First-principles data

Task: estimate the ωB97M-V//ωB97X-D3(BJ) result for the ionizing electron–Fe(CO)3(N2) collision in the gas phase that yields the Fe(CO)3 cation, a neutral N2 fragment and 2 free electrons (remark: not checked against measurements; far from the other functionals).
Answer: thermochemical threshold energy at 0 K 7.21 eV

Task: estimate the PBE0-D3(BJ)//ωB97X-D3(BJ) result for the gas-phase dissociative ionization e⁻ + Si(vinyl) → Si + C2H3⁺ + 2 e⁻ (remark: not checked against measurements).
Answer: thermochemical threshold energy at 0 K 12.16 eV

Task: estimate the ωB97M-V//ωB97X-D3(BJ) result for dissociative electron capture by gaseous FeBr(CO)2 to give Fe(CO)2⁻ and atomic bromine (remark: not checked against measurements; a ground state's spin is unsure; spin-contaminated).
Answer: thermochemical threshold energy at 0 K 2.79 eV

Q: What does r2SCAN-D4//ωB97X-D3(BJ) give for the gas-phase electron-impact dissociative ionization e + MoO2FCl → MoO2F⁺ + Cl + 2e (remark: not checked against measurements)?
A: The thermochemical threshold energy at 0 K is 13.90 eV.

Task: estimate the ωB97M-V//ωB97X-D3(BJ) result for fragmentation of a free RuO molecule into atomic ruthenium and the O⁻ anion upon electron capture (remark: not checked against measurements; an atom's spin-orbit lowering may be too small).
Answer: thermochemical threshold energy at 0 K 3.19 eV

Q: What does PBE0-D3(BJ)//ωB97X-D3(BJ) give for the gas-phase dissociative ionization e⁻ + Mo(PhEt)(CO)2 → Mo(CO)2⁺ + PhEt + 2 e⁻ (PhEt: ethylbenzene) (remark: not checked against measurements)?
A: The thermochemical threshold energy at 0 K is 10.07 eV.

Task: estimate the PBE0-D3(BJ)//ωB97X-D3(BJ) result for the gas-phase dissociative electron attachment e⁻ + n-Si4H10 → SiH3SiHSiH2SiH3⁻ + H (parent molecule: tetrasilane) (remark: not checked against measurements).
Answer: thermochemical threshold energy at 0 K 1.25 eV

Task: estimate the r2SCAN-D4//ωB97X-D3(BJ) result for the process e⁻ + Rh(PH3) → Rh⁻ + PH3 (DEA, gas phase) (remark: not checked against measurements; an atom's spin-orbit lowering may be too small).
Answer: thermochemical threshold energy at 0 K 0.89 eV

Q: What does PBE0-D3(BJ)//ωB97X-D3(BJ) give for the gas-phase ion-pair formation e⁻ + CF3CF=CH2 → CF3CFCH⁺ (rearranged) + H⁻ + e⁻ (parent molecule: 2,3,3,3-tetrafluoropropene) (remark: not checked against measurements)?
A: The thermochemical threshold energy at 0 K is 11.89 eV.

Task: estimate the B2GP-PLYP-D3(BJ)//ωB97X-D3(BJ) result for the gas-phase ion-pair formation e⁻ + BCpCl2 → BCpCl⁺ + Cl⁻ + e⁻ (remark: not checked against measurements).
Answer: thermochemical threshold energy at 0 K 6.50 eV

Q: What does r2SCAN-D4//ωB97X-D3(BJ) give for the gas-phase dissociative ionization e⁻ + FeBr(CO)2 → FeBr(CO) + CO⁺ + 2 e⁻ (remark: not checked against measurements; a ground state's spin is unsure)?
A: The thermochemical threshold energy at 0 K is 14.90 eV.

Task: estimate the B2GP-PLYP-D3(BJ)//ωB97X-D3(BJ) result for the gas-phase dissociative electron attachment e⁻ + TiHCl → TiH + Cl⁻ (remark: not checked against measurements).
Answer: thermochemical threshold energy at 0 K 1.41 eV

Task: estimate the B2GP-PLYP-D3(BJ)//ωB97X-D3(BJ) result for the gas-phase dissociative electron attachment e⁻ + HfCpCl3 → HfCl3⁻ + Cp (remark: not checked against measurements).
Answer: thermochemical threshold energy at 0 K 3.36 eV

Q: What does r2SCAN-D4//ωB97X-D3(BJ) give for the gas-phase dissociative ionization e⁻ + SiCl3(NSi2H6) → SiCl3 + NSi2H6⁺ (rearranged) + 2 e⁻ (remark: not checked against measurements)?
A: The thermochemical threshold energy at 0 K is 10.58 eV.

Q: What does ωB97M-V//ωB97X-D3(BJ) give for the gas-phase dissociative ionization e⁻ + OEt → HCHO⁺ + CH3 + 2 e⁻ (parent molecule: ethoxyl radical) (remark: not checked against measurements; a structure keeps a stray imaginary mode)?
A: The thermochemical threshold energy at 0 K is 11.35 eV.

Task: estimate the r2SCAN-D4//ωB97X-D3(BJ) result for the gas-phase dissociative ionization e⁻ + SnH3(vinyl) → SnH2(vinyl)⁺ + H + 2 e⁻ (remark: not checked against measurements).
Answer: thermochemical threshold energy at 0 K 10.15 eV

Task: estimate the B2GP-PLYP-D3(BJ)//ωB97X-D3(BJ) result for the gas-phase dissociative electron attachment e⁻ + InMe(iBu) → InMe + iBu⁻ (remark: not checked against measurements).
Answer: thermochemical threshold energy at 0 K 0.93 eV

Task: estimate the PBE0-D3(BJ)//ωB97X-D3(BJ) result for the gas-phase dissociative electron attachment e⁻ + CF3CF2CHF2 → C2F5 + CHF2⁻ (parent molecule: 1,1,1,2,2,3,3-heptafluoropropane) (remark: not checked against measurements).
Answer: thermochemical threshold energy at 0 K 3.18 eV

Task: estimate the r2SCAN-D4//ωB97X-D3(BJ) result for the gas-phase dissociative electron attachment e⁻ + TaCl4(OPh) → TaCl4⁻ + OPh (remark: not checked against measurements; a ground state's spin is unsure).
Answer: thermochemical threshold energy at 0 K 1.58 eV

Q: What does B2GP-PLYP-D3(BJ)//ωB97X-D3(BJ) give for the gas-phase dissociative ionization e⁻ + Mo(NtBu)Cl2 → MoCl2 + NtBu⁺ (rearranged) + 2 e⁻ (remark: not checked against measurements)?
A: The thermochemical threshold energy at 0 K is 11.30 eV.

Task: estimate the CCSD(T)//ωB97X-D3(BJ) result for the reaction BH3(py)(g) + e⁻ → BH2(py)(g) + H⁻(g) (py: pyridine) (remark: not checked against measurements).
Answer: thermochemical threshold energy at 0 K 2.30 eV

Task: estimate the CCSD(T)//ωB97X-D3(BJ) result for the gas-phase electron-impact dissociative ionization e + PH2F → PH2⁺ + F + 2e (remark: not checked against measurements).
Answer: thermochemical threshold energy at 0 K 14.50 eV

Task: estimate the B2GP-PLYP-D3(BJ)//ωB97X-D3(BJ) result for the gas-phase dissociative electron attachment e⁻ + Si(NEt2)(OMe)3 → Si(OMe)3⁻ + NEt2 (remark: not checked against measurements).
Answer: thermochemical threshold energy at 0 K 3.04 eV

Task: estimate the B2GP-PLYP-D3(BJ)//ωB97X-D3(BJ) result for the gas-phase electron-impact dissociative ionization e + InH2(NH2) → InH(NH2)⁺ + H + 2e (remark: not checked against measurements; a structure keeps a stray imaginary mode).
Answer: thermochemical threshold energy at 0 K 9.58 eV